Simulation summary

According to binary-encounter-Bethe (BEB) theory on G0W0 levels//ωB97X-D3(BJ), gaseous IrF(CO)2 (name: dicarbonylfluoroiridium) (remark: not checked against measurements) has a total ionisation cross section σ_ion for 70 eV electrons of 12.5 Å², a total ionisation cross section σ_ion for 100 eV electrons of 12.7 Å², a total ionisation cross section σ_ion for 200 eV electrons of 10.9 Å², a total ionisation cross section σ_ion for 500 eV electrons of 6.82 Å² and a total ionisation cross section σ_ion for 1000 eV electrons of 4.25 Å².
At the binary-encounter-Bethe (BEB) theory on Hartree-Fock orbitals with an ωB97M-V threshold level, gaseous Sb(SiMe3)Cl2 (name: dichloro(trimethylsilyl)antimony) (remark: not checked against measurements) shows a total ionisation cross section σ_ion for 70 eV electrons of 22.2 Å², a total ionisation cross section σ_ion for 100 eV electrons of 21.1 Å², a total ionisation cross section σ_ion for 200 eV electrons of 16.1 Å², a total ionisation cross section σ_ion for 500 eV electrons of 9.16 Å² and a total ionisation cross section σ_ion for 1000 eV electrons of 5.48 Å².
According to binary-encounter-Bethe (BEB) theory on G0W0 levels//ωB97X-D3(BJ), gaseous MoI3 (name: molybdenum triiodide) (remark: not checked against measurements) has a total ionisation cross section σ_ion for 70 eV electrons of 21.7 Å², a total ionisation cross section σ_ion for 100 eV electrons of 19.9 Å², a total ionisation cross section σ_ion for 200 eV electrons of 14.6 Å², a total ionisation cross section σ_ion for 500 eV electrons of 8.11 Å² and a total ionisation cross section σ_ion for 1000 eV electrons of 4.80 Å².
At the binary-encounter-Bethe (BEB) theory on G0W0 levels//ωB97X-D3(BJ) level, gaseous SiI(OMe) (name: iodo(methoxo)silicon) (remark: not checked against measurements) shows a total ionisation cross section σ_ion for 70 eV electrons of 13.6 Å², a total ionisation cross section σ_ion for 100 eV electrons of 12.8 Å², a total ionisation cross section σ_ion for 200 eV electrons of 9.68 Å², a total ionisation cross section σ_ion for 500 eV electrons of 5.49 Å² and a total ionisation cross section σ_ion for 1000 eV electrons of 3.28 Å².
At the binary-encounter-Bethe (BEB) theory on G0W0 levels//ωB97X-D3(BJ) level, gaseous SbH2Ph (name: dihydrido(phenyl)antimony) (remark: not checked against measurements) shows a total ionisation cross section σ_ion for 70 eV electrons of 19.7 Å², a total ionisation cross section σ_ion for 100 eV electrons of 18.7 Å², a total ionisation cross section σ_ion for 200 eV electrons of 14.3 Å², a total ionisation cross section σ_ion for 500 eV electrons of 8.16 Å² and a total ionisation cross section σ_ion for 1000 eV electrons of 4.89 Å².
At the binary-encounter-Bethe (BEB) theory on G0W0 levels//ωB97X-D3(BJ) level, gaseous Os(OH)2 (name: dihydroxoosmium) (remark: not checked against measurements; a ground state's spin is unsure) shows a total ionisation cross section σ_ion for 70 eV electrons of 10.8 Å², a total ionisation cross section σ_ion for 100 eV electrons of 10.6 Å², a total ionisation cross section σ_ion for 200 eV electrons of 8.70 Å², a total ionisation cross section σ_ion for 500 eV electrons of 5.27 Å² and a total ionisation cross section σ_ion for 1000 eV electrons of 3.24 Å².
According to binary-encounter-Bethe (BEB) theory on G0W0 levels//ωB97X-D3(BJ), gaseous AlH2(NEt2) (name: (diethylamido)dihydridoaluminium) (remark: not checked against measurements) has a total ionisation cross section σ_ion for 70 eV electrons of 18.2 Å², a total ionisation cross section σ_ion for 100 eV electrons of 17.5 Å², a total ionisation cross section σ_ion for 200 eV electrons of 13.6 Å², a total ionisation cross section σ_ion for 500 eV electrons of 7.81 Å² and a total ionisation cross section σ_ion for 1000 eV electrons of 4.69 Å².
At the binary-encounter-Bethe (BEB) theory on G0W0 levels//ωB97X-D3(BJ) level, gaseous TiCl2(NEt2) (name: dichloro(diethylamido)titanium) (remark: not checked against measurements) shows a total ionisation cross section σ_ion for 70 eV electrons of 24.5 Å², a total ionisation cross section σ_ion for 100 eV electrons of 23.7 Å², a total ionisation cross section σ_ion for 200 eV electrons of 18.7 Å², a total ionisation cross section σ_ion for 500 eV electrons of 10.9 Å² and a total ionisation cross section σ_ion for 1000 eV electrons of 6.62 Å².
According to binary-encounter-Bethe (BEB) theory on G0W0 levels//ωB97X-D3(BJ), gaseous SiF2(NiPr2) (name: (diisopropylamido)difluorosilicon) (remark: not checked against measurements) has a total ionisation cross section σ_ion for 70 eV electrons of 23.9 Å², a total ionisation cross section σ_ion for 100 eV electrons of 23.7 Å², a total ionisation cross section σ_ion for 200 eV electrons of 19.3 Å², a total ionisation cross section σ_ion for 500 eV electrons of 11.5 Å² and a total ionisation cross section σ_ion for 1000 eV electrons of 7.04 Å².